We ran PBEsol + harmonic transition-state theory on rescaled r2SCAN geometries and vibrations on an extra F atom in amorphous Ti47N33O20 (mean over cells, no tunneling) (remark: not checked against measurements; a site's energy may be too low, if the glass itself settled; a most stable site has a host atom moved to another place, and a lower one may have been missed; the glass itself settled at a site, which makes this unsure; the glass itself settled at a saddle, which makes this unsure; a cell of the glass isn't fully settled; the settled glass's own saddles weren't calculated, which makes the barrier unsure; for H in metallic glasses such barriers are mostly above the measured ones; a learned potential made the glass; may be off by several orders of magnitude) and found that its log10 of the diffusion coefficient in m²/s at 25 °C is -53.7, its log10 of the diffusion coefficient in m²/s at 100 °C is -44.3 and its log10 of the diffusion coefficient in m²/s at 400 °C is -27.7.
We ran ωB97M-V/SMD//B3LYP-D4 on the second transition state in the aqueous cleavage of the Hf-O bond of Hf(OH)3-OHf(OH)3 (a cluster model of HfO2) by H3PO4 (no further explicit waters, etchant at 1 mol/L, a path on which the metal first binds the new group; at this point: H transfer) and found that its Wiberg bond index (WBI) for the Hf-O bond to the departing group is 0.86, its central Hf atomic charge (IAO) is 1.81 e and its charge of the departing O atom in the intrinsic atomic orbital basis is -0.83 e.
When the gas-phase protolysis Al(CH$_{3}$CH(CH$_{3}$)O)(CH$_{3}$)Cl + HCl → Al(CH$_{3}$CH(CH$_{3}$)O)Cl$_{2}$ + CH$_{4}$ is calculated with PBE0-D3(BJ)//ωB97X-D3(BJ) (remark: the same calculation in ωB97M-V missed its lab check on activation energies), the activation enthalpy at 298 K relative to the separated reactants on the singlet surface is 2.1 kJ/mol.
When Pca2₁ Hf$_{0.5}$Zr$_{0.5}$O$_{2}$ with 6.25% Sr on cation sites, compensated by vacancies on 3.12% of O sites ((111) epitaxial film, biaxial strain of -2%, alloy modelled by one Hf$_{15}$Zr$_{15}$Sr$_{2}$O$_{62}$ SQS, spatially uniform switching where the spacer layers turn polar and the polar layers turn into spacers) is calculated with DFT-r2SCAN (remark: not checked against measurements), the energy barrier to polarisation reversal, ΔE$_{b}$ is 67.6 meV per formula unit, the relative energy of the reversed state (initial state = 0, dopants not redistributed) is 65.3 meV per formula unit and the half the switched polarization along c is 44.7 μC/cm2.
When the gas-phase dissociation Zr(NCO)(NMe2)3⁺ → Zr(NCO)(NMe2)2 + NMe2⁺ (rearranged) is calculated with ωB97M-V//ωB97X-D3(BJ) (remark: not checked against measurements), the ΔE$_{diss}$(0 K) is 2.26 eV.
When CH$_{3}$CH$_{2}$I* → CH$_{2}$CH$_{2}$I* + H* on Rh(111) with 1.3 hfac ligands per nm² preadsorbed (1.57 nm² cell, hfac: hexafluoroacetylacetonate) is calculated with harmonic transition-state theory on r2SCAN+rVV10//rev-vdW-DF2 (remark: the same calculation in rev-vdW-DF2 missed its lab check on clean surfaces' barriers; any barrier to entering the layer is left out; the slab's lower magnetic state isn't used; further bonds break past the saddle), the base-10 logarithm of the reaction probability per incident gas molecule at 300 °C, if not blocked by the layer is 0.0.
When an O atom (bonded to 3 Ga; 2.96 Å from the defect) at interstitial H (charge -1; as H on metal; nearest metals Ga at 1.6 Å, In at 2.3 Å, Ga at 3.0 Å, In at 3.1 Å and Ga at 3.2 Å) in amorphous indium gallium oxide with an atomic In:Ga ratio of 1:5 is calculated with DFT-r2SCAN (remark: such values missed their lab check; a learned potential made the glass; usually not the lowest form at this charge), the ¹⁷O quadrupole coupling C_Q (eQV_zz/h) is 5.26 MHz and the electric field gradient asymmetry parameter is 0.16.
We ran r2SCAN+rVV10 on rev-vdW-DF2 geometries on an ordered monolayer of the thiol C6HF5S (R-SH → RS* + ½ H2, R = pentafluorophenyl) on clean tantalum (110) surface (molecular coverage 3.26 nm⁻², 2 per periodic cell) (remark: not checked against measurements; a ring has leant over, and binds through its carbons) and found that its grafting energy per molecule from the vapour onto the ungrafted surface (favourable when negative) is -3.86 eV.